First-principles data

formula	system	functional	remark	(+/-) charge transition level below the CBM [eV]
Cl_O defect in amorphous InGaZnO$_4$ with a low mass density of 5.53 g cm⁻³	host O site with Ga/Zn/In/In neighbours originally at 1.86/1.94/2.32/2.40 Å	HSE	a learned potential made the glass; not checked against measurements; one site in one model; the ion has left its site, so it's more like an interstitial near a neutral vacancy; includes a lasting rearrangement of the glass; a lower form of another sort isn't counted	-0.21